{"compound": "bare W(110) as against amorphous SiO2 with 4.1 × 10¹⁴ OH/cm²", "system": "initial uptake of (cyclopentadienyl)tris(dimethylamido)hafnium after the inhibitor trimethoxy(propyl)silane (100 Pa; a layer with a one-molecule gap in each cell wherever it stays), 10 Pa precursor partial pressure", "method": "transition-state theory on r2SCAN+rVV10 (no better than guessing on published processes)", "remark": "this method missed its lab check on sticking probabilities; first steps on ideal surfaces, not a film's selectivity; one patch of a glass that a learned potential made; the slab has a lower form; this approach missed its lab check on selectivity", "base-10 logarithm of the uptake rate on W(110) relative to SiO2 at 150 °C": 0.0}